DFT results

| formula | case | theory | remark | result |
|---|---|---|---|---|
| amorphous SiO2 with one OH group to six Si (modelled as Si36O75H6) | one CH4 molecule, at one cell's lowest site, centred 3.14 Å from the nearest atom of the undisturbed glass, closest contact H to O 2.69 Å, at rest | r²SCAN+rVV10 | the glass is a bond-switching model | net charge of the molecule from Bader analysis 0.01 e; maximum bond length in the molecule 1.093 Å; maximum displacement d_max of any glass atom 0.03 Å; energy cost of deforming the glass 0.00 eV |
| amorphous HfO2 surface with 6.7 OH groups per nm² following the reaction MoCl5 → MoCl4* + Cl* | H2 adsorbed, slab cell with a surface area of 1.19 nm² | transition-state theory on HSE06-D3(BJ)//r²SCAN+rVV10 | not checked against measurements; one patch of a glass that a learned potential made | log10(k_des/s⁻¹) for molecular desorption at 450 °C 13.2 |
| vacancy-compensated Mg-doped Hf0.5Zr0.5O2 (monoclinic, P21/c) with 3.12% Mg on cation sites and 1.56% vacancies on O sites | coherent with the (111) plane of the polar phase at +3% biaxial strain, in its own most stable orientation, one SQS supercell (Zr16Hf15MgO63) | r²SCAN+rVV10 | - | V/N_cation 34.00 Å^3; (σ_xx + σ_yy)/2 with z along the plane normal, tensile positive 1.0 GPa |
| amorphous In-Ga oxide (In:Ga = 3:1) | O atom (bonded to 3 In; 3.99 Å from the defect) at an O vacancy (charge +2; the missing O was bonded to 4 In; nearest metals In at 2.0 Å, In at 2.2 Å, In at 2.3 Å, In at 3.0 Å and Ga at 3.2 Å) | LAK on r²SCAN geometries | such values missed their lab check; a learned potential made the glass | C_Q (e²qQ/h) of ¹⁷O 3.73 MHz |